Simulation summary

m-Hf0.5Zr0.5O2 (-101) slab in vacuum (P21/c, 8 cation layers), Hf and Zr on alternating planes, each surface covered with 2 H2O per 35 Å² cell / r²SCAN+rVV10 (remark: not checked against measurements) / energy with respect to the bulk monoclinic (P21/c) phase and isolated H2O at 0 K: 62.5 meV per cation
a free-standing (001) film of 6 cation layers cut from non-polar orthorhombic (Pbcn) HfO2, indexed on a 4.9 × 5.7 × 5.2 Å cell, with 1 H2O taken up on each face per 28 Å² cell / r²SCAN+rVV10 (remark: not checked against measurements) / energy with respect to the bulk monoclinic (P21/c) phase and isolated H2O at 0 K: 381.9 meV per cation / energy of the parent bulk crystal relative to the bulk monoclinic (P21/c) phase: 120.4 meV per cation
a free-standing (111) film of 5 cation layers cut from monoclinic (P21/c) ZrO2, with 4 H2O taken up on each face per 49 Å² cell / r²SCAN+rVV10 (remark: not checked against measurements) / energy with respect to the bulk monoclinic (P21/c) phase and isolated H2O at 0 K: -50.5 meV per cation